With r²SCAN, we obtain for Nb2HfCN2 (space group I4mm) a mean density of states in a window of roughly ±0.2 eV centred on E_F of 0.284 states/eV per atom, an isotropically averaged Drude plasma energy of 7.256 eV, an unscreened plasma energy in the basal plane of 8.818 eV, a free-carrier plasma energy in the c direction of 1.561 eV, a ρ × λ (directional average) of 8.416 10⁻¹⁶ Ω m² and a resistivity–mean free path product in the basal plane of 5.719 10⁻¹⁶ Ω m².
Calculations on ZnPd5Nb (space group P4/mmm) with SG4 yield a mean density of states in a window of roughly ±0.2 eV centred on E_F of 0.207 states/eV per atom.
Calculations on Al3AgTi2 (space group Cmmm) (ε_biax = -1.5% in the (010) plane) with AM05 yield a mean density of states in a window of roughly ±0.2 eV centred on E_F of 0.494 states/eV per atom.
With rev-vdW-DF2, we obtain for ZnRh2Ti (space group Pmmm) a mean density of states in a window of roughly ±0.2 eV centred on E_F of 0.297 states/eV per atom and an average band velocity magnitude at E_F of 2.377 10⁵ m/s.
With GGA-PBEsol, we obtain for Ti3LiAl2 (space group Cmmm) (on the lattice of Ti3ZnAl2) a mean density of states in a window of roughly ±0.2 eV centred on E_F of 1.069 states/eV per atom, an isotropically averaged Drude plasma energy of 4.021 eV and a ρ × λ (directional average) of 10.40 10⁻¹⁶ Ω m².
With HSE, we obtain for Sn2Co (space group I4/mcm) (+2.4% axial strain along [100] at fixed cross-section) a mean density of states in a window of roughly ±0.2 eV centred on E_F of 0.323 states/eV per atom, a strain energy E_s of 7.419 meV per atom and a σ (uniaxial, tension positive) of 5.300 GPa.
With MS1, we obtain for In5LiCa (space group P4/mmm) (at the lattice parameters of CaZnIn5) a mean density of states in a window of roughly ±0.2 eV centred on E_F of 0.457 states/eV per atom.
With DFT-LDA, we obtain for VS2 (space group R-3m) (ε_biax = +0.8% in the (0001) plane) a mean density of states in a window of roughly ±0.2 eV centred on E_F of 0.772 states/eV per atom, an average band velocity magnitude at E_F of 2.870 10⁵ m/s, a maximum local spin moment of 0.000 Bohr magnetons, a strain energy E_s of 1.481 meV per atom and a ⟨σ_∥⟩ (tension positive) of 1.689 GPa.
Calculations on Ga2Sc2La (space group I4/mmm) with MS-PBEl yield a mean density of states in a window of roughly ±0.2 eV centred on E_F of 0.769 states/eV per atom.
With SCAN+rVV10, we obtain for Ir2LaB2N (space group I4/mmm) a mean density of states in a window of roughly ±0.2 eV centred on E_F of 0.180 states/eV per atom.
With r²SCAN, we obtain for CuPtW (space group P4/nmm) a mean density of states in a window of roughly ±0.2 eV centred on E_F of 0.455 states/eV per atom, an isotropically averaged Drude plasma energy of 5.186 eV, an unscreened plasma energy in the basal plane of 5.807 eV, a free-carrier plasma energy in the c direction of 3.640 eV, a ρ × λ (directional average) of 12.21 10⁻¹⁶ Ω m² and a resistivity–mean free path product in the basal plane of 9.641 10⁻¹⁶ Ω m².
With MS1, we obtain for AlB2-type ZrB2 (space group P6/mmm) a mean density of states in a window of roughly ±0.2 eV centred on E_F of 0.101 states/eV per atom.
With BEEF-vdW, we obtain for RhCoTa (space group C2/m) (ε_biax = -1.5% in the (001) plane) a mean density of states in a window of roughly ±0.2 eV centred on E_F of 0.776 states/eV per atom, a strain energy E_s of 8.534 meV per atom and a ⟨σ_∥⟩ (tension positive) of -6.393 GPa.
With WC, we obtain for PtCo2Pd (space group P4mm) a mean density of states in a window of roughly ±0.2 eV centred on E_F of 0.988 states/eV per atom, an average band velocity magnitude at E_F of 3.699 10⁵ m/s, a near-E_F spin polarization of -53.59 % and a maximum local spin moment of 1.861 Bohr magnetons.
Calculations on RuCr4 (space group I4/m) (ε_biax = -1% in the (001) plane) with revTPSS yield a mean density of states in a window of roughly ±0.2 eV centred on E_F of 1.132 states/eV per atom.
Calculations on GaCuAgIr (space group F-43m) (at the lattice parameters of IrPdCuGa) with r2SCAN+rVV10+SOC yield a mean density of states in a window of roughly ±0.2 eV centred on E_F of 0.339 states/eV per atom and an average band velocity magnitude at E_F of 7.529 10⁵ m/s.